compound & case & method & remark & Al–N distance in the transition state, breaking bond [angstrom] & absolute value of the transition-state imaginary frequency, frozen slab [1/cm] & Q_ads^TS (Bader, net) [e] & ZPE correction to the forward barrier [eV] \\
\hline
reaction Al(N(CH3)2)2(Me-amd)* → Al(N(CH3)2)2* + Me-amd* on Al/Cu-terminated θ-CuAl2(101) & Me-amd: N,N'-dimethylacetamidinate & rev-vdW-DF2 & the surface itself rearranges & 2.57 & 106 & -0.58 & -0.08 \\